First-principles data

rearranged form of amorphous HfO2 with F, then modified (O replaced by 2 F: 3.3 per nm²), recoil ejection of HfF from the surface, kick along the outward normal to the group HfF as a whole, which has 6 Hf-F bonds to the surface and whose Hf lies 1.82 Å below the highest atom, 1.19 nm² cell at 0 K by DFT-r2SCAN (remark: a learned potential made the glass) -> mean d_Hf-F to the surface prior to the kick 2.11 Å, initial Hf-F bond length within the group 1.86 Å, initial net Bader charge of the group 2.17 e, QTAIM charge of the kicked Hf atom prior to the kick 2.81 e, mean Bader charge ⟨q_F⟩ of its bonding partners before the recoil -0.74 e